DFT results

V$_{2}$P (Pnma) was studied in r2SCAN+rVV10, where its theoretical density equals 5.90 g cm⁻³, its signed distance to the hull of all other phases (positive above) equals -9 meV per atom, its cohesion energy equals 5.36 eV atom⁻¹ and its DOS at E$_{F}$ equals 0.64 per eV per atom. Within derived from HSE06, and from the study of self-trapping (r2SCAN+rVV10, with the carrier's self-interaction removed), with any spin-orbit correction, Rb$_{2}$(N$_{3}$)Br (P4/mbm) is found to have a computed separation of the self-trapped hole level from the CBM (any SOC correction included in the gap) of 4.17 eV. Within a calculation of Ce³⁺'s light (r2SCAN+U ΔSCF and a learned potential's force constants), LiYSiO$_{4}$ (P2$_{1}$/c) is found to have a spectral width of each of the two Ce³⁺ luminescence bands at room temperature of 325 meV. Within DFT (r2SCAN), BaAl$_{4}$Se$_{7}$ (Pmn2$_{1}$) is found to have a theoretical density of 4.14 g cm⁻³, a signed distance to the hull of all other phases (positive above) of 16 meV per atom and a cohesion energy of 4.14 eV atom⁻¹.